Computed values

Within r2SCAN+rVV10, Tb₂TeS₂ in Immm is found to have a shear modulus of 25 GPa and a Young's modulus of 64 GPa. A manganese dopant on a gallium site (MnGa) in Ga₃AsTe₂Se in Cm was studied in r2SCAN+rVV10, against HSE06's band edges, where its EA − EV equals 0.42 eV and its deepest defect energy level (above the VBM or below the CBM, whichever is closer) equals 0.42 eV. HgSn₃SbP in P2₁/m was studied in r²SCAN, where its magnetic moment equals 0.00 Bohr magnetons per atom. Within r2SCAN+D4, VSCl in C2/m is found to have an interlayer slip barrier per unit area of 1.28 meV/Å^2. the thorium cobalt carbide Th₂CoC in Cmcm was studied in r²SCAN, where its formation energy equals -0.29 eV atom⁻¹. The (110) facet of lead titanium oxide Pb₄TiO₆ in Cc was studied in r²SCAN, where its surface energy γ equals 0.32 J/m2. Sr₃LaZnRuO₈ in Amm2 was studied in r2SCAN+rVV10 (remark: the magnetic order is undecided), where its largest site-resolved magnetic moment equals 1.51 μ_B, its saturation magnetic polarisation Js equals 0.00 T and its lowest energy among non-FM spin configurations, referenced to FM equals -7 meV per magnetic atom. the Zr-Al compound Zr₃₆Al in P-3m1 (spin-unpolarized) was studied in r²SCAN, where its formation energy equals 0.06 eV atom⁻¹.